Computed values

Q: What does LAK on r2SCAN geometries give for an O atom (bonded to 1 In and 3 Zn; 3.18 Å from the defect) at interstitial H (charge -1; as a hydroxyl; nearest metals Zn at 2.4 Å, In at 2.8 Å, In at 2.9 Å, In at 3.0 Å and In at 3.1 Å) in non-crystalline In-Zn oxide of metal composition In:Zn = 2:1 (remark: such values missed their lab check; a learned potential made the glass; metals trap two of the electrons, and in HSE06 such forms are almost never as stable as charge +1)?
A: The NQCC C_Q for ¹⁷O is 1.81 MHz.

Q: What does HSE06 on r2SCAN geometries give for an O atom (bonded to 4 Zn; 2.88 Å from the defect) at an O vacancy holding two H (charge 0; as two H on metals; the missing O was bonded to 3 In; nearest metals In at 1.9 Å, In at 2.3 Å, In at 2.4 Å, Zn at 3.2 Å and Zn at 3.3 Å) in non-crystalline In-Zn oxide of metal composition In:Zn = 1:1 (remark: such values missed their lab check; a learned potential made the glass; includes a lasting rearrangement of the glass)?
A: The NQCC C_Q for ¹⁷O is 3.07 MHz.

Q: What does LAK on r2SCAN geometries give for an O atom (bonded to 2 In and 1 Ga; 3.52 Å from the defect) at interstitial H (charge -1; as H on metal; nearest metals Ga at 1.6 Å, Zn at 2.6 Å, Ga at 2.8 Å, Zn at 2.9 Å and In at 3.0 Å) in amorphous InGaZnO_x (In/Ga/Zn molar ratio 1/2/1) (remark: such values missed their lab check; a learned potential made the glass; usually not the lowest form at this charge; includes a lasting rearrangement of the glass)?
A: The NQCC C_Q for ¹⁷O is 4.55 MHz.

Q: What does r²SCAN give for an O atom (bonded to 1 In and 2 Ga at 1.81 to 2.21 Å) in non-crystalline In-Ga oxide of metal composition In:Ga = 1:2 (defect-free, quenched sample 6) (remark: such values missed their lab check; a learned potential made the glass)?
A: The NQCC C_Q for ¹⁷O is 5.38 MHz and the electric field gradient asymmetry parameter is 0.70.

Task: estimate the LAK on r2SCAN geometries result for an O atom (bonded to 3 In and 1 Ga; 3.47 Å from the defect) at an O vacancy (charge +2; the missing O was bonded to 2 In and 1 Ga; nearest metals Ga at 2.0 Å, In at 2.3 Å, In at 2.6 Å, Ga at 2.9 Å and Ga at 3.7 Å) in amorphous In-Ga oxide (In:Ga = 2:1) (remark: such values missed their lab check; a learned potential made the glass).
Answer: NQCC C_Q for ¹⁷O -2.22 MHz

Task: estimate the r²SCAN result for an O atom (bonded to 3 In and 1 Zn at 2.06 to 2.19 Å) in amorphous InGaZnO_x (In/Ga/Zn molar ratio 10/1/1) (defect-free, quenched sample 5) (remark: such values missed their lab check; a learned potential made the glass; the sign means little, as η is near 1).
Answer: NQCC C_Q for ¹⁷O -2.55 MHz and electric field gradient asymmetry parameter 0.94

Q: What does HSE06 on r2SCAN geometries give for an O atom (bonded to 4 Zn; 2.66 Å from the defect) at interstitial H (charge -1; as H on metal; nearest metals Zn at 1.7 Å, Zn at 1.8 Å, Zn at 1.9 Å, Zn at 2.6 Å and Zn at 3.3 Å) in amorphous Ga-Zn oxide (Ga:Zn = 1:2) (remark: such values missed their lab check; a learned potential made the glass; usually not the lowest form at this charge)?
A: The NQCC C_Q for ¹⁷O is 2.64 MHz.

Q: What does HSE06 on r2SCAN geometries give for an O atom (bonded to 3 In and 1 Zn; 3.23 Å from the defect) at interstitial H (charge -1; as a hydroxyl; nearest metals Zn at 2.3 Å, Zn at 2.6 Å, In at 2.7 Å, In at 2.7 Å and In at 3.0 Å) in amorphous In-Zn oxide (In:Zn = 5:1) (remark: such values missed their lab check; a learned potential made the glass; it may ionize in a larger cell; metals trap two of the electrons, and in HSE06 such forms are almost never as stable as charge +1; includes a lasting rearrangement of the glass)?
A: The NQCC C_Q for ¹⁷O is 2.08 MHz.

Task: estimate the LAK on r2SCAN geometries result for an O atom (bonded to 4 Zn; 3.64 Å from the defect) at interstitial H (charge +1; as a hydroxyl; nearest metals Zn at 2.3 Å, Zn at 2.5 Å, Zn at 2.5 Å, Zn at 2.6 Å and Zn at 2.7 Å) in non-crystalline Ga-Zn oxide of metal composition Ga:Zn = 1:5 (remark: such values missed their lab check; a learned potential made the glass).
Answer: NQCC C_Q for ¹⁷O -1.42 MHz

Q: What does LAK on r2SCAN geometries give for an O atom (bonded to 1 In and 2 Ga; 3.56 Å from the defect) (the lower in coupling of 2 such) at an O vacancy holding one H (charge +1; as H on metal; the missing O was bonded to 3 Ga; nearest metals Ga at 1.8 Å, Ga at 1.9 Å, Ga at 2.2 Å, Ga at 3.6 Å and Ga at 3.8 Å) in non-crystalline In-Ga oxide of metal composition In:Ga = 1:5 (remark: such values missed their lab check; a learned potential made the glass)?
A: The NQCC C_Q for ¹⁷O is 5.02 MHz.

Task: estimate the LAK on r2SCAN geometries result for an O atom (bonded to 1 In and 2 Zn; to 1 In and 3 Zn without the defect; 3.09 Å from the defect) at an O vacancy (charge 0; the missing O was bonded to 1 In and 3 Zn; nearest metals Zn at 1.7 Å, Zn at 1.7 Å, Zn at 1.7 Å, In at 2.5 Å and In at 3.4 Å) in amorphous In-Zn oxide (In:Zn = 1:5) (remark: such values missed their lab check; a learned potential made the glass; the sign means little, as η is near 1).
Answer: NQCC C_Q for ¹⁷O 3.73 MHz

Task: estimate the r²SCAN result for an O atom (bonded to 1 Ga and 3 Zn; 2.79 Å from the defect) at an O vacancy with one H 4.2 Å away (charge -1; as H on metal; the missing O was bonded to 1 In and 3 Zn; the metals nearest to the vacant site are Ga at 1.5 Å, In at 1.8 Å, Zn at 2.5 Å, Zn at 2.6 Å and Zn at 3.3 Å) in amorphous InGaZnO_x (In/Ga/Zn molar ratio 1/1/4) (remark: such values missed their lab check; a learned potential made the glass; metals trap two of the electrons, and in HSE06 such forms are almost never as stable as charge +1).
Answer: NQCC C_Q for ¹⁷O 2.73 MHz and electric field gradient asymmetry parameter 0.37

Task: estimate the r²SCAN result for an O atom (bonded to 3 Ga; 2.87 Å from the defect) (the lower in coupling of 2 such) at an O vacancy holding one H (charge +1; as H on metal; the missing O was bonded to 3 Ga and 1 Zn; nearest metals Ga at 1.7 Å, Ga at 2.1 Å, Ga at 2.3 Å, Zn at 2.8 Å and Ga at 3.5 Å) in non-crystalline Ga-Zn oxide of metal composition Ga:Zn = 5:1 (remark: such values missed their lab check; a learned potential made the glass).
Answer: NQCC C_Q for ¹⁷O 5.51 MHz and electric field gradient asymmetry parameter 0.26

Q: What does r²SCAN give for an O atom (bonded to 1 In, 1 Ga and 2 Zn at 1.81 to 2.48 Å) in amorphous In-Ga-Zn oxide (In:Ga:Zn = 1:3:2) (defect-free, quenched sample 8) (remark: such values missed their lab check; a learned potential made the glass)?
A: The NQCC C_Q for ¹⁷O is -2.51 MHz and the electric field gradient asymmetry parameter is 0.60.

Q: What does LAK on r2SCAN geometries give for an O atom (bonded to 1 In and 3 Zn; 3.63 Å from the defect) at an O vacancy (charge 0; the missing O was bonded to 1 In, 1 Ga and 2 Zn; nearest metals Zn at 1.8 Å, In at 1.9 Å, Zn at 1.9 Å, Ga at 2.5 Å and Zn at 3.4 Å) in amorphous InGaZnO_x (In/Ga/Zn molar ratio 1/1/2) (remark: such values missed their lab check; a learned potential made the glass)?
A: The NQCC C_Q for ¹⁷O is 3.64 MHz.

Task: estimate the HSE06 on r2SCAN geometries result for an O atom (bonded to 2 In and 1 Zn; 2.57 Å from the defect) at interstitial H (charge -1; as H on metal; nearest metals Zn at 1.7 Å, In at 1.9 Å, Zn at 2.2 Å, In at 2.5 Å and Zn at 2.9 Å) in non-crystalline In-Zn oxide of metal composition In:Zn = 1:3 (remark: such values missed their lab check; a learned potential made the glass; usually not the lowest form at this charge).
Answer: NQCC C_Q for ¹⁷O -3.58 MHz

Task: estimate the HSE06 on r2SCAN geometries result for an O atom (bonded to 2 Ga and 1 Zn; 3.90 Å from the defect) at an O vacancy (charge 0; the missing O was bonded to 2 Ga and 1 Zn; nearest metals Ga at 1.5 Å, Ga at 1.6 Å, Zn at 2.4 Å, Zn at 3.1 Å and Ga at 3.2 Å) in amorphous Ga-Zn oxide (Ga:Zn = 2:1) (remark: such values missed their lab check; a learned potential made the glass).
Answer: NQCC C_Q for ¹⁷O 5.87 MHz

Q: What does HSE06 on r2SCAN geometries give for an O atom (bonded to 2 In, 1 Ga and 1 Zn; 3.28 Å from the defect) at an O vacancy holding two H (charge +2; as one H on metal and a hydroxyl; the missing O was bonded to 1 In, 2 Ga and 1 Zn; nearest metals Ga at 1.8 Å, Ga at 2.3 Å, In at 2.4 Å, Zn at 2.8 Å and Ga at 3.4 Å) in amorphous In-Ga-Zn oxide (In:Ga:Zn = 2:3:1) (remark: such values missed their lab check; a learned potential made the glass)?
A: The NQCC C_Q for ¹⁷O is 3.04 MHz.

Q: What does r²SCAN give for an O atom (bonded to 2 In and 1 Ga; 3.38 Å from the defect) at an O vacancy (charge 0; the missing O was bonded to 3 In; nearest metals In at 1.7 Å, In at 2.0 Å, In at 2.3 Å, Ga at 3.0 Å and Ga at 3.5 Å) in amorphous InGaZnO_x (In/Ga/Zn molar ratio 3/2/1) (remark: such values missed their lab check; a learned potential made the glass)?
A: The NQCC C_Q for ¹⁷O is 5.47 MHz and the electric field gradient asymmetry parameter is 0.35.

Task: estimate the r²SCAN result for an O atom (bonded to 4 Zn; 2.60 Å from the defect) at interstitial H (charge -1; as H on metal; nearest metals Zn at 1.7 Å, Ga at 1.9 Å, Zn at 2.1 Å, Ga at 2.4 Å and Zn at 2.9 Å) in amorphous InGaZnO_x (In/Ga/Zn molar ratio 1/3/6) (remark: such values missed their lab check; a learned potential made the glass; usually not the lowest form at this charge).
Answer: NQCC C_Q for ¹⁷O 1.43 MHz and electric field gradient asymmetry parameter 0.58

Q: What does LAK on r2SCAN geometries give for an O atom (bonded to 4 Zn; to 5 Zn without the defect; 2.51 Å from the defect) at an O vacancy with one H 2.9 Å away (charge -1; as H on metal; the missing O was bonded to 4 Zn; the metals nearest to the vacant site are Zn at 1.5 Å, Zn at 1.6 Å, Zn at 1.8 Å, Zn at 2.3 Å and Zn at 3.2 Å) in non-crystalline In-Zn oxide of metal composition In:Zn = 1:2 (remark: such values missed their lab check; a learned potential made the glass; it may ionize in a larger cell; metals trap two of the electrons, and in HSE06 such forms are almost never as stable as charge +1; the sign means little, as η is near 1)?
A: The NQCC C_Q for ¹⁷O is 2.55 MHz.

Q: What does LAK on r2SCAN geometries give for an O atom (bonded to 3 Ga; 3.36 Å from the defect) at interstitial H (charge -1; as a hydroxyl; nearest metals Ga at 2.5 Å, Ga at 2.5 Å, Ga at 2.7 Å, Ga at 3.2 Å and Ga at 3.2 Å) in am-Ga2O3 (remark: such values missed their lab check; a learned potential made the glass; metals trap two of the electrons)?
A: The NQCC C_Q for ¹⁷O is 5.85 MHz.

Q: What does r²SCAN give for an O atom (bonded to 1 In and 2 Ga at 1.82 to 2.12 Å) in amorphous InGaZnO_x (In/Ga/Zn molar ratio 1/4/1) (defect-free, quenched sample 3) (remark: such values missed their lab check; a learned potential made the glass)?
A: The NQCC C_Q for ¹⁷O is 5.05 MHz and the electric field gradient asymmetry parameter is 0.10.

Task: estimate the LAK on r2SCAN geometries result for an O atom (bonded to 3 In and 1 Ga; 3.99 Å from the defect) at an O vacancy holding one H (charge +1; as H on metal; the missing O was bonded to 3 In and 1 Ga; nearest metals Ga at 2.0 Å, In at 2.1 Å, In at 2.2 Å, In at 2.4 Å and In at 3.6 Å) in non-crystalline In-Ga oxide of metal composition In:Ga = 3:1 (remark: such values missed their lab check; a learned potential made the glass).
Answer: NQCC C_Q for ¹⁷O 2.15 MHz

Q: What does r²SCAN give for an O atom (bonded to 1 Ga and 2 Zn at 1.81 to 1.98 Å) in amorphous InGaZnO_x (In/Ga/Zn molar ratio 2/1/3) (defect-free, quenched sample 7) (remark: such values missed their lab check; a learned potential made the glass)?
A: The NQCC C_Q for ¹⁷O is 3.24 MHz and the electric field gradient asymmetry parameter is 0.39.

Task: estimate the HSE06 on r2SCAN geometries result for an O atom (bonded to 1 In and 3 Zn; 3.72 Å from the defect) at interstitial H (charge +1; as a hydroxyl; nearest metals Zn at 2.4 Å, Ga at 2.7 Å, Zn at 2.8 Å, Ga at 2.8 Å and Zn at 2.9 Å) in low-density amorphous structure of InGaZnO4 at 5.53 grams per cubic centimetre (remark: such values missed their lab check; a learned potential made the glass; the sign means little, as η is near 1).
Answer: NQCC C_Q for ¹⁷O 3.18 MHz

Task: estimate the r²SCAN result for an O atom (bonded to 2 In, 1 Ga and 1 Zn; 3.99 Å from the defect) at interstitial H (charge -1; as a hydroxyl; nearest metals In at 2.6 Å, In at 2.7 Å, In at 2.8 Å, Zn at 3.2 Å and In at 3.2 Å) in amorphous InGaZnO_x (In/Ga/Zn molar ratio 4/1/1) (remark: such values missed their lab check; a learned potential made the glass; it may ionize in a larger cell; metals trap two of the electrons, and in HSE06 such forms are almost never as stable as charge +1).
Answer: NQCC C_Q for ¹⁷O -3.35 MHz and electric field gradient asymmetry parameter 0.45

Task: estimate the HSE06 on r2SCAN geometries result for an O atom (bonded to 3 In and 1 Ga at 1.93 to 2.30 Å) in amorphous InGaZnO_x (In/Ga/Zn molar ratio 3/1/1) (defect-free, quenched sample 5) (remark: such values missed their lab check; a learned potential made the glass).
Answer: NQCC C_Q for ¹⁷O 1.79 MHz